DFT results

## amorphous oxide with a metal composition of In:Ga:Zn = 1:2:1, Ga atom (bonded to 4 O; 3.86 Å from the defect) at interstitial H (charge -1; as a hydroxyl; nearest metals Ga at 2.4 Å, In at 2.5 Å, Ga at 3.0 Å, In at 3.3 Å and Ga at 3.3 Å)
LAK on r2SCAN geometries results
remark: such values missed their lab check; a learned potential made the glass; metals trap two of the electrons, and in HSE06 such forms are almost never as stable as charge +1; includes a lasting rearrangement of the glass
quadrupole coupling C_Q of ⁷¹Ga: 18.9 MHz

## amorphous oxide with a metal composition of In:Ga:Zn = 5:1:3, O atom (bonded to 3 In and 1 Zn; 2.96 Å from the defect) at interstitial H (charge -1; as H on metal; nearest metals Zn at 1.7 Å, In at 1.9 Å, In at 2.9 Å, Zn at 3.1 Å and In at 3.5 Å)
r²SCAN results
remark: such values missed their lab check; a learned potential made the glass; usually not the lowest form at this charge; includes a lasting rearrangement of the glass
quadrupole coupling C_Q of ¹⁷O: 1.67 MHz
field-gradient asymmetry η: 0.89

## gaseous Hf(NEtMe)⁺, singlet, cation of: (ethylmethylamido)hafnium
B2GP-PLYP-D3(BJ)//ωB97X-D3(BJ) results
electronic energy of the triplet relative to the singlet: 0.50 eV

## intermetallic Au<sub>2</sub>ScAl (space group #225)
r2SCAN + Boltzmann transport results
remark: this method missed its lab check; the phonons aren't converged; the lattice has imaginary phonons at 295 K in one or more functionals; the mean free path is too short for Boltzmann transport to be reliable
electron mean free path at 295 K, as ρλ over the phonon-limited resistivity: 2.44 nm
current-weighted electron mean free path at 295 K: 2.80 nm

## gas-phase ion-pair formation e⁻ + GaBr3(thf) → GaBr3⁻ + THF⁺ + e⁻, thf: tetrahydrofuran
r2SCAN-D4//ωB97X-D3(BJ) results
remark: not checked against measurements
thermochemical threshold energy at 0 K: 7.92 eV

## gas-phase dissociative electron attachment e⁻ + SnH3(tBu) → SnH3⁻ + tBu
B2GP-PLYP-D3(BJ)//ωB97X-D3(BJ) results
remark: not checked against measurements
thermochemical threshold energy at 0 K: 0.72 eV

## gas-phase dissociation B(OiPr) → B + OiPr
r2SCAN-D4//ωB97X-D3(BJ) results
remark: not checked against measurements
bond dissociation energy at 0 K: 6.14 eV

## gaseous TiCl(NMe2), name: chloro(dimethylamido)titanium
ωB97M-V without VV10//ωB97X-D3(BJ) results
remark: not checked against measurements
mean static electronic polarizability: 14.4 Å³

## gaseous SnH2F2⁺, doublet, cation of: difluorodihydridotin
ωB97X-D3(BJ) results
highest Hirshfeld spin population on one H atom: 0.70
Hirshfeld spin population on each F atom: 0.04

## hydroxylated anatase TiO2(001), with 4.7 terminal OH per nm², Ti atom (in C6H15O3Ti; bonded to 3 O, and to 2 O of the surface) of the adsorbed product of the step O-Ti(OiPr)3* + H2O → O-Ti(OH)(OiPr)2* + iPrOH (earlier: Ti(OiPr)4 binds at O-H and loses OiPr as iPrOH), coverage 0.78 per nm²
HSE06 ΔSCF on r2SCAN+rVV10 geometries results
remark: its lab check passed, but had no case like this; the real surface's full reconstruction is left out; its calibration, in a metal, may not carry over; the product may have lower forms; less sure for a transition metal in a compound
core-level Ti 2p3/2 binding energy (from the vacuum level of the adsorbate-free surface, calibrated to one measured line): 463.23 eV

## aqueous-phase hydrolysis of the Si-O linkage by H<sub>3</sub>O⁺ in the Si(OSiH<sub>3</sub>)<sub>2</sub>(CH<sub>3</sub>)-OSiH<sub>3</sub> cluster representing a low-κ organosilicate dielectric, 3 additional explicit water molecules, 1 M etchant, associative mechanism
LC-ωPBE-D3(BJ)/SMD//B3LYP-D4 results
remark: this method missed its lab check; the change with temperature is unreliable; probably too high, as the hydronium must stay beside the bond
log10 of the Eyring rate per bond in s⁻¹ (80 °C, 1 mol/L of etchant): -2.8
log10 of the Eyring rate per bond in s⁻¹ (160 °C, 1 mol/L of etchant): -1.8

## adsorbate-free Ru(0001) surface, ordered monolayer of the amine C4H11N (R-NH2 → RNH2*, R = butyl), 1-molecule cell, 3.97 molecules/nm²
optB88-vdW on rev-vdW-DF2 geometries results
remark: not checked against measurements
reaction energy per molecule (from the uncoated surface and the gas, negative if favourable): -1.47 eV

## tantalum vanadium silicide (Ta<sub>2</sub>V<sub>3</sub>Si) (space group #194), r2SCAN-relaxed structure
r2SCAN + SOC + Boltzmann transport with a constant mean free path results
remark: the same calculation in r2SCAN missed its lab check
ordinary weak-field Hall coefficient at 295 K (negative if electron-like) (field along a): 3.50 ×10⁻¹⁰ m³/C
ordinary weak-field Hall coefficient at 295 K (negative if electron-like) (field along c): -3.89 ×10⁻¹⁰ m³/C
ordinary weak-field Hall coefficient at 295 K (negative if electron-like) (averaged over directions): 1.04 ×10⁻¹⁰ m³/C

## reactant complex of the gas-phase reaction HfCpCl3 + cyclo[OSiH2OSiH2] → Hf(OSiH2OSiH2(cyclo[CHCHCHCHCH]))Cl3, singlet; second reactant: a molecular model of a siloxane ring of two Si; surface modeled: silica
PBE0-D3(BJ)//ωB97X-D3(BJ) results
remark: not checked against measurements
enthalpy at 298 K relative to the separated reactants: -69.9 kJ/mol

## bare monoclinic ZrO2(-111), O atom (bonded to H and C, and to Zr of the surface; donating an H bond to O) of intact adsorbed MeOH, coverage 0.75 per nm²
PBEsol ΔSCF on r2SCAN+rVV10 geometries results
remark: not checked against measurements
core-level O 1s binding-energy shift (relative to O bonded to H and C in gaseous MeOH): -1.34 eV

## gas-phase adduct of AlF<sub>3</sub> with HI preceding protonolysis to AlF<sub>2</sub>I and HF, singlet state
r2SCAN-D4//ωB97X-D3(BJ) results
remark: not checked against measurements
enthalpy at 298 K relative to the separated reactants: -46.1 kJ/mol